Simulation summary

According to vdW-DF2, Sr2BaCa3N2Sb2 in #69 has a B0 of 47 GPa.

According to GAM, In3AlGa2As3Sb3 in #157 has a B0 of 40 GPa.

According to MACE-MPA-0 (machine-learned potential), Nb2CoSi2 in C2/m has a B0 of 232 GPa.

At the MACE-MPA-0 (machine-learned potential) level, Ti5FeN6 in #12 (remark: not the ground state) shows a B0 of 195 GPa.

At the PBEsol level, In3BNP3 in #8 shows a B0 of 94 GPa.

According to r2SCAN, FeCoGa in #107 (remark: doubtful) has a B0 of 151 GPa.

According to r2SCAN, CdPbS2 in #12 has a B0 of 65 GPa.

At the PBEsol level, Ga4SnSb2S in #42 shows a B0 of 48 GPa.

According to r2SCAN, Be2SnGeP4 in #82 has a B0 of 85 GPa.

According to PET-OMat-S (machine-learned potential), NiAgZn4 in #12 has a B0 of 97 GPa.

According to MACE-MPA-0 (machine-learned potential), Co2FeIn in #71 has a B0 of 170 GPa.

At the PET-OMat-S (machine-learned potential) level, Ti8Co7Ir in #139 shows a B0 of 158 GPa.

According to PET-MAD-S 1.6 (machine-learned potential), MgCdSeTe in #9 has a B0 of 42 GPa.

According to PBEsol, CoAlGe in #129 has a B0 of 135 GPa.

At the r²SCAN+rVV10 level, ordered Si2Se0.5S0.5 in #2 shows a B0 of 40 GPa.

At the PET-OMat-S (machine-learned potential) level, Zr12Ir2Te3Se in #174 shows a B0 of 109 GPa.

At the MACE-MPA-0 (machine-learned potential) level, Ni2AlP in #14 shows a B0 of 144 GPa.

According to MACE-MPA-0 (machine-learned potential), Sn4HgSe5 in C2/m has a B0 of 47 GPa.

According to r2SCAN, BaAg2Ge2 in #69 has a B0 of 64 GPa.

At the PBEsol level, Ag6Cu in #71 shows a B0 of 124 GPa.

According to SevenNet-l3i5 (machine-learned potential), La4B2O4N in #8 has a B0 of 114 GPa.

At the SevenNet-0 (machine-learned potential) level, TaMn2Ge in #123 (remark: doubtful: it relaxed to a cell whose proportions differ from the given one's by over 8%) shows a B0 of 197 GPa.

At the SevenNet-0 (machine-learned potential) level, BaPb5HfO8 in #71 shows a B0 of 81 GPa.

At the r2SCAN level, Cs6AgAuO2 in #187 shows a B0 of 9 GPa.